First-principles data

Heusler Co2HfAl by r2SCAN -> phonon free energy at 50 K 39 meV/atom, phonon free energy at 100 K 37 meV/atom, phonon free energy at 200 K 24 meV/atom, phonon free energy at 298 K 1 meV/atom, phonon free energy at 600 K -113 meV/atom, phonon free energy at 1000 K -322 meV/atom